First-principles data

compound  case  theory  remark  result
threefold-coordinated C atom on a top-layer Si site (three C neighbors, one dangling bond) near the polar 4H-SiC/SiO₂ interface in model 4  0.9 Å into the 4H-SiC from interface 1, the Si face, (0001), of 4H-SiC against SiO2, total charge 0, reaction: C• + HCl → C-Cl + H  r2SCAN+rVV10  one path at one site in one model; not checked against measurements  energy of the reaction-path starting point relative to the neutral dangling bond and HCl at infinite separation 0.39 eV; energy of the transition state with respect to the neutral dangling bond plus free HCl 1.73 eV; final-state energy, E_FS, with the bare neutral dangling bond and HCl in the gas phase as the energy zero 1.65 eV; reaction energy ΔE_r with non-interacting reactants and non-interacting products 1.74 eV
a Si dangling bond (backed by three Si) near the interface of HfO2 on Si(001)  0.7 Å into the Si from interface 2, the lower (001) face of Si against HfO2, total charge 0, reaction: Si• + HCl → Si-Cl + H  HSE  one path at one site in one model; the bonds that change differ from those named; the released atom ends up bonded, not free; an end point may not be fully relaxed; not checked against measurements  energy of the reaction-path starting point relative to the neutral dangling bond and HCl at infinite separation 0.50 eV; energy of the transition state with respect to the neutral dangling bond plus free HCl 0.64 eV; reaction energy ΔE_r with non-interacting reactants and non-interacting products 0.42 eV